First-principles data

transition-state theory on rev-vdW-DF2//r2SCAN+rVV10 gives the reaction Hf(NEtMe)4 → HfC12H32N4(H)* (in which the surface's O-H bond parts, with what it took from the surface in brackets; Hf(NEtMe)4 = tetrakis(ethylmethylamido)hafnium) at a full inhibitor layer of (dimethylamino)trimethylsilane (bound by SiMe3(NMe2) + H* → SiC3H9* + C2H7N; 2.5 per nm²) on amorphous HfO₂ surface bearing 6.7 OH groups per nm² (lateral cell area 1.19 nm², under 10 Pa of gas) (remark: not checked against measurements; a product has no bond to the surface, and might desorb; an unconfirmed saddle; one patch of a glass that a learned potential made; the product can fall back, so it assumes a further step that takes 1 s; with estimated vibrations) a log10 of the net rate per site in s⁻¹, ignoring competing reactions (150 °C) of -15.5, a log10 of the net rate per site in s⁻¹, ignoring competing reactions (250 °C) of -16.1 and a log10 of the net rate per site in s⁻¹, ignoring competing reactions (350 °C) of -16.4.